Computed values

| Formula | Symmetry | Case | Functional | Remark | Result |
|---|---|---|---|---|---|
| gadolinium-doped HfO2, antipolar orthorhombic phase (Pbca), 12.5% of cation sites doped, 3.12% of oxygen sites vacant as compensation | - | clamped to the polar phase's (001) plane at -2% biaxial strain, in its own lowest orientation, one quasi-random Hf28Gd4O62 cell | r2SCAN | not checked against measurements | relative energy (polar Pca2_1 film = 0) -31.4 meV per formula unit |
| the aqueous cleavage of the Si-O bond of SiF3-OSi(OH)3 (a cluster model of SiO2) by F⁻ | - | no further explicit waters, etchant at 1 mol/L, associative path | DLPNO-CCSD(T)/CBS//B3LYP-D4 plus ωB97M-V/SMD solvation | this method missed its lab check; no saddle was found, so a constrained structure stands in for it; in ωB97M-V/SMD it lies below a neighboring minimum, so is no barrier from that side; with so few waters the separated reactants lie too high, so the etchant seems too reactive | Gibbs free energy of TS2 (Si–O bond cleavage) relative to the separated reactants at 25 °C 19.2 kJ/mol |
| the gas-phase dissociative electron attachment e⁻ + HfCl3(hmds) → HfCl3⁻ + hmds | - | hmds: bis(trimethylsilyl)amido | PBE0-D3(BJ)//ωB97X-D3(BJ) | not checked against measurements | thermochemical onset at 0 K 3.74 eV |
| gallium zinc oxide (amorphous, 1 Ga per 1 Zn) | - | O atom (neighbours Ga at 1.84 Å (which has 4 O), Ga at 1.93 Å (5 O), Zn at 2.12 Å (3 O), Zn at 2.23 Å (4 O); 2.57 Å from the defect) at interstitial H (charge -1; as H on metal; nearest metals Zn at 1.7 Å, Zn at 1.7 Å, Zn at 2.8 Å, Zn at 3.1 Å and Ga at 3.2 Å) | LAK ΔSCF on r2SCAN geometries | not checked against measurements; a learned potential made the glass; usually not the lowest form at this charge; without the cell's charged background, about 0.2 eV higher per unit of positive charge | O 1s binding energy relative to the average for oxygen in the defect-free film -0.46 eV |
| TaN | No. 187 | vacancy-mediated Sn diffusion, on N's site, paired with a vacancy of N | PBEsol on r2SCAN geometries | the same calculation in r2SCAN missed its lab check; may not be converged with the cell's size; a structure wasn't relaxed in its final electronic state | diffusion activation energy at constant vacancy concentration 3.69 eV |
| amorphous In-Ga-Zn oxide (In:Ga:Zn = 5:1:6) | - | Ga atom (bonded to 4 O; 3.09 Å from the defect) at interstitial H (charge -1; as H on metal; nearest metals Zn at 1.6 Å, In at 2.6 Å, Zn at 2.7 Å, Ga at 3.1 Å and Zn at 3.1 Å) | LAK on r2SCAN geometries | such values missed their lab check; a learned potential made the glass; usually not the lowest form at this charge; includes a lasting rearrangement of the glass | quadrupole interaction constant C_Q of the ⁷¹Ga nucleus 6.4 MHz |
| (La, V) co-doped rutile TiO2 with 1 La and 1 V on Ti sites in 16 formula units | - | lowest arrangement found, stress-free, space group P1 | r2SCAN+rVV10 | not checked against measurements; the rutile cell is partly reconstructed; the rutile cell can't hold a distortion that may lower it | computed E_gap 2.1 eV |
| β-Si3N4 | No. 176 | defect pair of a Mg atom occupying a Si lattice site and Si on the N site (Mg_{Si}–Si_{N}), charge +1, on the N site with 3 Si at 1.73 Å, atom: N with 3 Si at 1.75 to 1.88 Å and 1 Mg at 2.20 Å, 1.9 Å from the defect | r2SCAN ΔSCF | such values missed their lab check | N 1s BE shift referenced to the same crystallographic site in the pristine host 0.32 eV; N 1s core-level binding energy shift relative to the average over N sites in the perfect crystal 0.42 eV; initial-state contribution to the N 1s core-level shift relative to the same site in the perfect crystal 0.64 eV; ΔEB(N 1s) due to final-state effects (vs. the same site in the pristine host) -0.32 eV |